{"compound": "rock-salt YbS", "space_group": "Fm-3m", "method": "HSE06", "TO phonon at Γ [cm⁻¹]": 185, "expt.": "zone-centre TO phonon 199 cm⁻¹ (IR)"}
{"compound": "ferroelectric SrBi2Nb2O9", "method": "HSE06+D3", "remark": "the highest polar mode's", "TO phonon at Γ [cm⁻¹]": 928}
{"compound": "rock-salt CaSe", "space_group": "Fm-3m", "method": "revPBE", "TO phonon at Γ [cm⁻¹]": 159, "expt.": "zone-centre TO phonon 168 cm⁻¹"}
{"compound": "rock-salt SnTe", "space_group": "Fm-3m", "method": "B3LYP", "remark": "negative for an imaginary frequency, so the structure is unstable in this method", "TO phonon at Γ [cm⁻¹]": -79.0, "expt.": "zone-centre TO phonon 3.2 meV, or 25.8 cm⁻¹ (rock salt, 4 K)"}
{"compound": "zircon-type ScPO4", "method": "r2SCAN+D3", "remark": "the highest polar mode's", "TO phonon at Γ [cm⁻¹]": 1080}
{"compound": "cubic BAs", "method": "PET-MAD, harmonic, on a structure that the potential relaxed and DFT didn't", "TO phonon at Γ [cm⁻¹]": 676, "expt.": "zone-centre TO phonon 695 cm⁻¹ (zinc blende, Raman scattering)"}
{"compound": "NaCl-type SrO", "method": "revPBE+D3", "TO phonon at Γ [cm⁻¹]": 206, "expt.": "zone-centre TO phonon 7.02 THz (rock salt, 300 K, inelastic neutron scattering)"}
{"compound": "TbPO4", "space_group": "I41/amd", "method": "r2SCANh", "remark": "the highest polar mode's", "TO phonon at Γ [cm⁻¹]": 1073}
{"compound": "WOCl4", "space_group": "I4", "method": "BLYP", "remark": "the highest polar mode's", "TO phonon at Γ [cm⁻¹]": 829}
{"compound": "cubic AlAs", "method": "optB88-vdW", "TO phonon at Γ [cm⁻¹]": 348, "expt.": "zone-centre TO phonon 10.8 THz, or 360 cm⁻¹ (cubic)"}
{"compound": "corundum-type Mg4Ta2O9", "space_group": "P-3c1", "method": "r2SCAN", "remark": "the highest polar mode's", "TO phonon at Γ [cm⁻¹]": 766}
{"compound": "zinc-blende BP", "space_group": "F-43m", "method": "MS2", "TO phonon at Γ [cm⁻¹]": 847, "expt.": "zone-centre TO phonon 101.7 meV (zincblende, 300 K)"}
{"compound": "zinc-blende InP", "method": "RPBE", "TO phonon at Γ [cm⁻¹]": 276, "expt.": "zone-centre TO phonon 307 cm⁻¹ (zincblende, 298 K)"}
{"compound": "delafossite CuGaO2", "space_group": "R-3m", "method": "r2SCAN+rVV10", "remark": "the highest polar mode's", "TO phonon at Γ [cm⁻¹]": 630}
{"compound": "rock-salt KBr", "method": "HSEsol", "TO phonon at Γ [cm⁻¹]": 114, "expt.": "zone-centre TO phonon 113 cm⁻¹ (rock-salt, single crystal, from assignment of second-order Raman spectra)"}
{"compound": "B1 RbI", "method": "PBEsol", "TO phonon at Γ [cm⁻¹]": 73.5, "expt.": "zone-centre TO phonon 75 cm⁻¹ (infrared reflectivity oscillator fit)"}